compound & symmetry & case & functional & remark & result \\
\hline
ZrTaGaC & P3m1 & - & r²SCAN+rVV10 & - & cell volume per atom 15.3 Å³ per atom \\
RhTeBr & P3m1 & - & vdW-DF2 & - & elastic modulus C13 14.44 GPa; elastic modulus C33 25.80 GPa; elastic modulus C44 6.80 GPa; Voigt-Reuss-Hill Poisson ratio ν_VRH 0.293 \\
SiS2 (silicon disulfide) & Fd-3m & - & HSEsol & - & computed electronic band gap 0.00 eV \\
HfZrCo4 & F-43m & - & MN15-L & - & computed electronic band gap 0.00 eV \\
BaAuBiS3 & P21/m & - & SCAN & doubtful: the gap is so narrow that the bands may be crossed or inverted & computed lowest direct bandgap 0.347 eV \\
Co2TiSi2 & I4/mmm & - & DFT-PBEsol & - & elastic modulus C33 361.3 GPa; elastic modulus C44 89.54 GPa; Voigt-Reuss-Hill Poisson ratio ν_VRH 0.286; polycrystalline longitudinal sound velocity 7.431 km s⁻¹; transverse wave speed c_T in a polycrystalline solid 4.069 km s⁻¹; Debye temperature Θ_D from the average sound velocity 582.6 K \\
C5RuSe5 & C2/c & 8 GPa & DFT-PBEsol & - & computed electronic band gap 0.43 eV \\
TaWRh4Ni2 & P1 & - & DFT-HSE06 & doubtful: it includes the strain energy of another functional's geometry & formation energy from the elements -0.41 eV atom⁻¹ \\
Ta2MoOs & Fm-3m & +1.5% (111) biaxial strain & DFT-r2SCAN & - & cell volume per atom 16.5 Å³ per atom \\
Sc3SnO & Pm-3m & - & SCAN & - & formation energy from the elements -1.65 eV atom⁻¹ \\
InHfZr2N4 & P2/m & - & DFT-PBEsol & - & cell volume per atom 11.9 Å³ per atom \\
HfTiS3Se & Cm & - & PET-MAD-S 1.6+D3(BJ) (machine-learned potential) & - & formation energy from the elements -1.66 eV atom⁻¹ \\